Calculated properties

Formula, Space group, Case, Theory, Result
VMo₃N₄, P-3m1, -, PBE, density of states within about 0.4 eV of the Fermi level 0.419 states/eV per atom
face-centered cubic aluminum, -, "(111) surface, 14.0 Å film", PBE, mean distance to the nearest neighbour 2.855 Å; distance between the film's outermost nuclei 11.74 Å; shortest distance between two atoms 2.855 Å